Formula; Symmetry; Theory; Total magnetic moment per atom [μB per atom]
hexagonal Ca-In-Al compound CaInAl; P6_3mc; DFT (r2SCAN); 0.0
trigonal Na2Ca2NCl3; P-3m1; DFT (r2SCAN); 0.0
TlFe3Te3; P21/m; DFT (r2SCAN); 0.0
tetragonal Na2GaAlSi2O8; P-4; DFT (r2SCAN); 0.0
tetragonal Ca2BeWN4 (calcium beryllium tungsten nitride); I-4; DFT-PBE; 0.0
Na2ZnPCl; P63/mmc; DFT (r2SCAN); 0.0
trigonal MgZr2CN2; P-3m1; DFT (r2SCAN); 0.0
Be5Zn; F-43m; DFT (r2SCAN); 0.0
cubic Sr-In compound SrIn3; Pm-3m; DFT (r2SCAN); 0.0
rhombohedral AcB3S6; R3; DFT (r2SCAN); 0.0
monoclinic (HF)4(ClF); Cm; r2SCAN+D4; 0.0
Rb2Zn2AsP; P-6m2; r2SCAN+rVV10; 0.0
Rb2O2; Immm; r2SCAN+rVV10; 0.0
tetragonal KBi2O2F3; I4/mmm; DFT (r2SCAN); 0.0
monoclinic ScZr2O5Br; P2_1/m; HSE06+D3; 0.0
hexagonal NaAlSi2C3; P6_3/mmc; r2SCAN+rVV10; 0.0
triclinic In4As2Se3; P1; DFT (r2SCAN); 0.0
tetragonal TaAs (tantalum arsenide); I4_1md; r2SCAN+rVV10; 0.0
tetragonal YPtSi3 (yttrium platinum silicide); I4mm; DFT-PBEsol; 0.0
wurtzite AlSb; -; r2SCAN+rVV10; 0.0
Na2(ClO4)Cl; P4/nmm; DFT (r2SCAN); 0.0
HfTaSe4; P2/m; optB86b-vdW; 0.0
NaGaSeS; Fmmm; r2SCAN+rVV10; 0.0
BaNbS3; P63/mmc; DFT (r2SCAN); 0.0
tetragonal MgIn2Te4 (magnesium indium telluride); P-42m; rev-vdW-DF2; 0.0
orthorhombic Ti-Zn-Al compound TiZnAl; Cmmm; DFT (r2SCAN); 0.0
tetragonal AuTh2N2 (gold thorium nitride); I4/mmm; DFT-PBEsol; 0.0
rhombohedral Li2Al5H (lithium aluminum hydride); R-3m; DFT (r2SCAN); 0.0
β-Cu2HgI4; I-42m; hybrid DFT (HSE06); 0.0
TlTcO4; I41/a; r2SCAN+rVV10; 0.0
tetragonal PbCeV2O8 (lead cerium vanadium oxide); I-4m2; DFT (r2SCAN); 0.0
L12 NbRu3; Pm-3m; DFT (r2SCAN); 0.0